Simulation summary

## amorphous SiO2 with 4.1 OH/nm², reaction Mo(cht)(CO)3 → Mo(cht)(CO)2* + CO (Mo(cht)(CO)3 = tricarbonyl(cycloheptatriene)molybdenum), 1.45 nm² cell
r²SCAN+rVV10 results
remark: one patch of a glass that a learned potential made; the slab has a lower form
d_TS(Mo–O) of the bond formed in the reaction: 2.64 angstrom
d_TS(Mo–C) of the bond cleaved in the reaction: 3.02 angstrom
lower limit of the transition-state imaginary frequency: 69 cm-1

## clean (110) facet of W, reaction MoO2(acac)2 → MoO(acac)2* + O* (MoO2(acac)2 = bis(acetylacetonato)dioxomolybdenum), 1.48 nm² cell
r²SCAN+rVV10 results
remark: other bonds change too; the saddle may be that of another motion
d_TS(Mo–O) of the bond cleaved in the reaction: 2.85 angstrom
lower limit of the transition-state imaginary frequency: 25 cm-1

## amorphous Ta2O5 with 4.7 OH/nm², reaction Mo(CO)6 → Mo(CO)5* + CO, 1.27 nm² cell
r²SCAN+rVV10 results
remark: one patch of a glass that a learned potential made; the slab has a lower form
d_TS(Mo–O) of the bond formed in the reaction: 2.70 angstrom
d_TS(Mo–C) of the bond cleaved in the reaction: 2.80 angstrom
lower limit of the transition-state imaginary frequency: 101 cm-1
zero-point vibrational energy (ZPVE) correction to the transition-state energy vs separated reactants: -0.02 eV

## Cu2O(100) with 5.6 bridging OH per nm² (a model of copper's native oxide), reaction Mo(CO)6 → Mo(CO)5* + CO, 1.43 nm² cell
r²SCAN+rVV10 results
d_TS(Mo–O) of the bond formed in the reaction: 2.61 angstrom
d_TS(Mo–C) of the bond cleaved in the reaction: 2.62 angstrom
lower limit of the transition-state imaginary frequency: 71 cm-1
zero-point vibrational energy (ZPVE) correction to the transition-state energy vs separated reactants: -0.02 eV

## (2×2) oxygen-covered Ru(0001) surface (¼ ML in threefold hcp sites), reaction MoO2Cl2 → MoOCl2* + O*, 1.01 nm² cell
r²SCAN+rVV10 results
d_TS(Mo–O) of the bond cleaved in the reaction: 2.69 angstrom
lower limit of the transition-state imaginary frequency: 42 cm-1

## non-crystalline RuO2 skin on Ru(0001) carrying 3.8 OH groups per nm² (native oxide of ruthenium, modelled), reaction MoOCl4 → MoCl4* + O*, 1.57 nm² cell
r²SCAN+rVV10 results
remark: one patch of a glass that a learned potential made; the reference surface relaxed to a lower form; the surface rearranged as it relaxed
d_TS(Mo–O) of the bond cleaved in the reaction: 2.92 angstrom
lower limit of the transition-state imaginary frequency: 22 cm-1

## bare Si-Co-Si-terminated CoSi2(111) surface, reaction MoO2Cl2 → MoOCl2* + O*, 1.10 nm² cell
r²SCAN+rVV10 results
remark: other bonds change too
d_TS(Mo–O) of the bond cleaved in the reaction: 2.46 angstrom
lower limit of the transition-state imaginary frequency: 200 cm-1

## amorphous HfO2 with 6.7 OH per nm², reaction MoOF4 → MoOF3* + F*, 1.19 nm² cell
r²SCAN+rVV10 results
remark: one patch of a glass that a learned potential made; other bonds change too
d_TS(Mo–O) of the bond formed in the reaction: 1.82 angstrom
d_TS(F–Hf) of the bond formed in the reaction: 1.98 angstrom
d_TS(Mo–F) of the bond cleaved in the reaction: 3.33 angstrom
lower limit of the transition-state imaginary frequency: 67 cm-1

## wurtzite-structure (B4) CoO(0001) with 5.7 bridging OH per nm², standing in for the native oxide of cobalt, reaction Mo(CO)6 → Mo(CO)5* + CO, 1.40 nm² cell
r²SCAN+rVV10 results
d_TS(Mo–O) of the bond formed in the reaction: 2.70 angstrom
d_TS(Mo–C) of the bond cleaved in the reaction: 2.50 angstrom
lower limit of the transition-state imaginary frequency: 67 cm-1
zero-point vibrational energy (ZPVE) correction to the transition-state energy vs separated reactants: -0.02 eV